DFT results

Task: estimate the PBEsol on HSE06 geometries result for Ir on Al's site in α-Al2O3 (R-3c) (charge +2, spin 1, about C1 symmetry, nucleus: Al with 6 O at 1.79 to 2.12 Å, 2.89 Å from the atom with the most spin).
Answer: e²qQ/h of ²⁷Al -3.87 MHz and N↑ − N↓ in the atom's Voronoi cell 0.005 electrons

Q: What does HSE06 give for the (Si_Al + V_Al) complex in wurtzite AlN (P6_3mc) (charge +1, spin 3/2, about C1 symmetry, nucleus: Al with 4 N at 1.86 to 1.92 Å, 4.6 Å from the atom with the most spin) (remark: the ground state is unsure)?
A: The e²qQ/h of ²⁷Al is -4.75 MHz, the EFG asymmetry parameter η is 0.62, the N↑ − N↓ in the atom's Voronoi cell is -0.003 electrons, the local s-channel spin population (PAW-sphere projection) is -0.003 electrons, the integrated p spin density inside the atomic PAW sphere is -0.006 electrons and the atomic d spin population ρ_d (PAW sphere) is 0.004 electrons.